Computed values

A thin film exposing the (001) face of Au-Ag-In compound Au6Ag5In (~12 Å thick ({110} of the parent tetragonal lattice), outermost Au replaced by Pd) was studied in GGA-PBEsol, where its work function equals 4.64 eV. A neutral magnesium-on-palladium antisite (Mg_{Pd}) (site 4 of 4) in Mg-Ti-Pd compound MgTi2Pd9 in P4/mmm (48-atom supercell, elemental reference states) was studied in PET-OMat-S (machine-learned potential), where its defect formation energy equals -0.46 eV. CaH2F4 in Fddd was studied in HSE, where its volume equals 10.8 Å³ per atom. Within r2SCAN+D4, the (100) surface of Cd2SeTe in P4/nmm (4.2 Å film) is found to have an ionization potential of 4.95 eV.